DFT results

Calculations on an interstitial La atom in borosilicate glass with a B:Si ratio of 4:15 (defect charge 0, energetically preferred site of each cell, arithmetic mean over cells) with r2SCAN (remark: the glass is a bond-switching model) yield a Bader effective charge of La, positive for electron loss of 1.99 e and a total spin moment of the cell of 1 μB. Calculations on La on Ti's site in TiSi [Pnma] with r2SCAN yield a QTAIM atomic charge q(La) of 0.97 e, a La magnetic moment of 0 μB, a V$_{rel}$ of 21.7 Å^3, a d$_{min}$(La-Si) of 2.73 Å and a d$_{min}$(La-Ti) of 3.22 Å. Calculations on an added La atom in a-Ni$_{50}$Zr$_{50}$ (seeded in the largest open-volume sites and relaxed, site-averaged) with r2SCAN (remark: a learned potential made the glass) yield a La Bader charge in the transition state for the lowest-barrier migration hop of 0.65 e, a Bader atomic volume of La at the saddle point of the lowest-barrier jump of 22.4 Å^3, a magnetic moment of La at the saddle point of the lowest-barrier hop of 0 μB and a nearest-neighbor distance of La at the saddle point of the lowest-barrier hop of 2.58 Å.